First-principles data

We ran r2SCAN on NaO2Cl (space group Cmcm) and found that its volume per atom is 15.1 A^3/atom.
When Mg2SrS3 (space group P-3m1) is calculated with LDA, the E_f is -1.86 eV atom⁻¹.